MnRuRhGe (#216), -3% biaxial (001) strain at constant perpendicular cell length / r2SCAN / calculated electronic band gap 0.00 eV
TiNi3 (Pmmn) / PBEsol / density of states within about 0.2 eV of the Fermi energy 0.492 states/eV per atom / energy per atom referenced to the P63/mmc structure 57.37 meV per atom